Computed values

LaTeI (Pmmn); r2SCAN+rVV10; ⟨q$_{Bader}$⟩(La) 1.80 e; ⟨q$_{Bader}$⟩(Te) -1.15 e; ⟨q$_{Bader}$⟩(I) -0.65 e
FrICl6 (R-3m); r2SCAN+rVV10; ⟨q$_{Bader}$⟩(Fr) 0.90 e; ⟨q$_{Bader}$⟩(I) 1.81 e; ⟨q$_{Bader}$⟩(Cl) -0.45 e
C$_{10}$H$_{18}$N$_{8}$O$_{14}$U (P$\bar{1}$, triclinic); r2SCAN+rVV10; ⟨q$_{Bader}$⟩(U) 3.06 e; ⟨q$_{Bader}$⟩(C) 0.50 e; ⟨q$_{Bader}$⟩(O) -0.61 e; ⟨q$_{Bader}$⟩(N) -0.23 e; ⟨q$_{Bader}$⟩(H) 0.12 e
Rh$_{4}$Sb (I4/m, tetragonal); r2SCAN meta-GGA; ⟨q$_{Bader}$⟩(Rh) -0.17 e; ⟨q$_{Bader}$⟩(Sb) 0.67 e
Li$_{2}$PaSe$_{6}$Sn$_{3}$ (C2/m, monoclinic); r2SCAN+rVV10; ⟨q$_{Bader}$⟩(Li) 0.91 e; ⟨q$_{Bader}$⟩(Pa) 2.03 e; ⟨q$_{Bader}$⟩(Sn) 0.97 e; ⟨q$_{Bader}$⟩(Se) -1.13 e
LaMn7O12 (C2/m); r2SCAN+U; ⟨q$_{Bader}$⟩(La) 2.16 e; ⟨q$_{Bader}$⟩(Mn) 1.81 e; ⟨q$_{Bader}$⟩(O) -1.23 e
MoCr2Ir5 (Fmm2); r2SCAN meta-GGA; ⟨q$_{Bader}$⟩(Mo) 1.04 e; ⟨q$_{Bader}$⟩(Cr) 1.00 e; ⟨q$_{Bader}$⟩(Ir) -0.61 e
C$_{24}$H$_{26}$Cl$_{2}$N$_{4}$O$_{12}$ (P2/c, monoclinic); r2SCAN+rVV10; ⟨q$_{Bader}$⟩(C) 0.48 e; ⟨q$_{Bader}$⟩(H) 0.41 e; ⟨q$_{Bader}$⟩(O) -1.26 e; ⟨q$_{Bader}$⟩(N) -1.38 e; ⟨q$_{Bader}$⟩(Cl) -0.76 e
GeNdSi (Imma, orthorhombic); r2SCAN meta-GGA; ⟨q$_{Bader}$⟩(Nd) 1.48 e; ⟨q$_{Bader}$⟩(Ge) -0.77 e; ⟨q$_{Bader}$⟩(Si) -0.71 e
Ag$_{5}$Al$_{5}$Ca$_{2}$ (Amm2, orthorhombic); r2SCAN meta-GGA; ⟨q$_{Bader}$⟩(Ca) 1.43 e; ⟨q$_{Bader}$⟩(Ag) -1.39 e; ⟨q$_{Bader}$⟩(Al) 0.82 e
In$_{12}$La$_{3}$Sc (P4/mmm, tetragonal); r2SCAN meta-GGA; ⟨q$_{Bader}$⟩(La) 1.22 e; ⟨q$_{Bader}$⟩(Sc) 1.38 e; ⟨q$_{Bader}$⟩(In) -0.42 e
ordered Hf$_{0.75}$Ti$_{0.25}$Sb$_{0.5}$P$_{0.5}$ (P3m1, trigonal); r2SCAN meta-GGA; ⟨q$_{Bader}$⟩(Hf) 1.63 e; ⟨q$_{Bader}$⟩(Ti) 1.40 e; ⟨q$_{Bader}$⟩(Sb) -1.23 e; ⟨q$_{Bader}$⟩(P) -1.91 e
Cr$_{2}$LuO$_{8}$Y (F222, orthorhombic); r2SCAN+U; ⟨q$_{Bader}$⟩(Lu) 2.29 e; ⟨q$_{Bader}$⟩(Y) 2.30 e; ⟨q$_{Bader}$⟩(Cr) 2.11 e; ⟨q$_{Bader}$⟩(O) -1.10 e
LaMg5Cu2 (Immm); r2SCAN meta-GGA; ⟨q$_{Bader}$⟩(La) 1.36 e; ⟨q$_{Bader}$⟩(Mg) 1.05 e; ⟨q$_{Bader}$⟩(Cu) -3.31 e
BeTeZr (Cmmm, orthorhombic); r2SCAN+rVV10; ⟨q$_{Bader}$⟩(Zr) 1.40 e; ⟨q$_{Bader}$⟩(Te) -1.17 e
CoF$_{5}$Mg (P2$_{1}$/c, monoclinic); r2SCAN+U; ⟨q$_{Bader}$⟩(Mg) 1.81 e; ⟨q$_{Bader}$⟩(Co) 2.03 e; ⟨q$_{Bader}$⟩(F) -0.77 e
Al$_{2}$Ge$_{2}$Nd (P$\bar{3}$m1, trigonal); r2SCAN meta-GGA; ⟨q$_{Bader}$⟩(Nd) 1.47 e; ⟨q$_{Bader}$⟩(Al) 1.70 e; ⟨q$_{Bader}$⟩(Ge) -2.43 e
C15H14FeO4 (Cc); r2SCAN+rVV10; ⟨q$_{Bader}$⟩(Fe) 0.84 e; ⟨q$_{Bader}$⟩(H) 0.08 e; ⟨q$_{Bader}$⟩(C) 0.19 e; ⟨q$_{Bader}$⟩(O) -1.19 e
Au$_{4}$In$_{4}$Sr (P4$_{2}$/nmc, tetragonal); r2SCAN meta-GGA; ⟨q$_{Bader}$⟩(Sr) 1.52 e; ⟨q$_{Bader}$⟩(Au) -0.95 e; ⟨q$_{Bader}$⟩(In) 0.57 e
Fe$_{4}$Ta (I4/m, tetragonal); r2SCAN meta-GGA; ⟨q$_{Bader}$⟩(Ta) 0.81 e; ⟨q$_{Bader}$⟩(Fe) -0.20 e
CdZrWO6 (P42nm); r2SCAN meta-GGA; ⟨q$_{Bader}$⟩(Cd) 1.40 e; ⟨q$_{Bader}$⟩(Zr) 2.71 e; ⟨q$_{Bader}$⟩(W) 3.19 e; ⟨q$_{Bader}$⟩(O) -1.22 e
MnMo$_{4}$Nb$_{5}$ (P4/mmm, tetragonal); r2SCAN meta-GGA; ⟨q$_{Bader}$⟩(Nb) 0.56 e; ⟨q$_{Bader}$⟩(Mo) -0.59 e; ⟨q$_{Bader}$⟩(Mn) -0.44 e
RuScZn$_{2}$ (I4/mmm, tetragonal); r2SCAN meta-GGA; ⟨q$_{Bader}$⟩(Sc) 1.51 e; ⟨q$_{Bader}$⟩(Ru) -1.06 e; ⟨q$_{Bader}$⟩(Zn) -0.23 e
BrCl$_{5}$Cs$_{6}$ (C2/m, monoclinic); r2SCAN+rVV10; ⟨q$_{Bader}$⟩(Cs) 0.85 e; ⟨q$_{Bader}$⟩(Br) -0.83 e; ⟨q$_{Bader}$⟩(Cl) -0.85 e
MnNaO$_{2}$ (Pmmn, orthorhombic); r2SCAN+U; ⟨q$_{Bader}$⟩(Na) 0.87 e; ⟨q$_{Bader}$⟩(Mn) 1.76 e; ⟨q$_{Bader}$⟩(O) -1.31 e
C$_{6}$H$_{3}$CsN$_{2}$O$_{6}$ (P$\bar{1}$, triclinic); r2SCAN+rVV10; ⟨q$_{Bader}$⟩(Cs) 0.93 e; ⟨q$_{Bader}$⟩(C) 0.38 e; ⟨q$_{Bader}$⟩(O) -0.77 e; ⟨q$_{Bader}$⟩(N) 0.26 e; ⟨q$_{Bader}$⟩(H) 0.30 e
AcCaCl$_{6}$Na (P$\bar{3}$1c, trigonal); r2SCAN+rVV10; ⟨q$_{Bader}$⟩(Na) 0.90 e; ⟨q$_{Bader}$⟩(Ca) 1.59 e; ⟨q$_{Bader}$⟩(Ac) 2.27 e; ⟨q$_{Bader}$⟩(Cl) -0.79 e
K4I3Cl (Cmmm); r2SCAN+rVV10; ⟨q$_{Bader}$⟩(K) 0.83 e; ⟨q$_{Bader}$⟩(I) -0.82 e; ⟨q$_{Bader}$⟩(Cl) -0.88 e
Sr3B2N4 (P212121); r2SCAN meta-GGA; ⟨q$_{Bader}$⟩(Sr) 1.55 e; ⟨q$_{Bader}$⟩(B) 2.05 e; ⟨q$_{Bader}$⟩(N) -2.19 e
As$_{3}$H$_{2}$Mg$_{3}$NaO$_{12}$ (C2/c, monoclinic); r2SCAN meta-GGA; ⟨q$_{Bader}$⟩(Na) 0.89 e; ⟨q$_{Bader}$⟩(Mg) 1.78 e; ⟨q$_{Bader}$⟩(H) 0.66 e; ⟨q$_{Bader}$⟩(As) 2.86 e; ⟨q$_{Bader}$⟩(O) -1.34 e
B$_{2}$CEuNi$_{2}$ (I4/mmm, tetragonal); r2SCAN meta-GGA; ⟨q$_{Bader}$⟩(Eu) 1.49 e; ⟨q$_{Bader}$⟩(Ni) -0.09 e; ⟨q$_{Bader}$⟩(B) 0.51 e; ⟨q$_{Bader}$⟩(C) -2.33 e
C$_{5}$H$_{15}$B$_{10}$IO$_{2}$ (P$\bar{1}$, triclinic); r2SCAN+rVV10; ⟨q$_{Bader}$⟩(C) -0.11 e; ⟨q$_{Bader}$⟩(H) -0.33 e; ⟨q$_{Bader}$⟩(B) 0.81 e; ⟨q$_{Bader}$⟩(O) -1.18 e; ⟨q$_{Bader}$⟩(I) -0.30 e